* ordered Ga$_{0.2}$Al$_{0.8}$N [P3m1]: DFT-r2SCAN atomic volume 10.6 A^3/atom
* Ca$_3$Ga$_3$As$_4$ [C2/m]: DFT-r2SCAN atomic volume 23.6 A^3/atom